DFT results

* RbNaCdO2 [C2/c, no. 15]: PBEsol mean distance from Rb to its 10 nearest neighbours 3.154 Å
* Cs3RbTl2Cl10 [Pmm2, no. 25]: HSE06 mean distance from Rb to its 10 nearest neighbours 3.737 Å